r²SCAN gives the (001) face of Nb3WMo8 (space group Immm) (9.5 Å film) a density of states N(E) averaged over approximately EF ± 0.2 eV of 0.783 states/eV per atom.